We ran HSE on a Cu_Pd center in Sr2PdNiAs4 (Pm, no. 6) (site fraction 1/4) and found that its density of states within about 0.4 eV of the Fermi level is 0.297 states/eV per atom.
When a v_Si[0] center (8-fold site) in CaZn4Si3 (P4/mmm, no. 123) (32 atoms per supercell) is calculated with r2SCAN+D3(BJ)-ATM, the density of states within about 0.4 eV of the Fermi level is 0.201 states/eV per atom.